First-principles data

HSE06 run on thallium bismuth selenide (TlBiSe₂) [R-3m] finished: calculated minimum vertical gap between the valence and conduction bands = 0.50 eV
HSE06 run on K₂AsS₃ [C2/m] finished: calculated minimum vertical gap between the valence and conduction bands = 3.05 eV
HSE06 run on Ga₂GeSe [I-42d] finished: calculated minimum vertical gap between the valence and conduction bands = 1.05 eV, calculated fundamental gap including spin–orbit effects = 0.94 eV
r2SCANh run on cesium copper manganese chloride (Cs₂CuMnCl₆) [C2/m] finished: calculated minimum vertical gap between the valence and conduction bands = 1.43 eV, mass density = 3.51 g/cm³, energy relative to competing phases = 6 meV per atom
r2SCAN run on CoSr₄SbO₈ [Cmmm], NSP calculation finished: calculated minimum vertical gap between the valence and conduction bands = 1.13 eV
HSE06 run on sodium niobium oxide (NaNbO₂) [P6₃/mmc] finished: calculated minimum vertical gap between the valence and conduction bands = 2.42 eV
HSE06 run on MgZr(PO₄)₂·4H₂O [P-1] finished: calculated minimum vertical gap between the valence and conduction bands = 6.48 eV
HSE06 run on Cs2CoF5 [Cmmm] finished: calculated minimum vertical gap between the valence and conduction bands = 4.14 eV, mass density = 3.94 g/cm³, energy relative to competing phases = -22 meV per atom
HSE06 run on AlYCO [P6₃mc] finished: calculated minimum vertical gap between the valence and conduction bands = 3.11 eV
HSE06 run on yttrium manganese oxide (Y₂Mn₂O₇) [Fd-3m] finished: calculated minimum vertical gap between the valence and conduction bands = 2.78 eV, mass density = 5.52 g/cm³, energy relative to competing phases = -21 meV per atom
HSE06 run on silver magnesium gallium selenide (AgMgGaSe₃) [Cm] finished: calculated minimum vertical gap between the valence and conduction bands = 1.36 eV, calculated fundamental gap including spin–orbit effects = 1.29 eV
HSE06 run on InAl4Sb5 [I-4] finished: calculated minimum vertical gap between the valence and conduction bands = 1.92 eV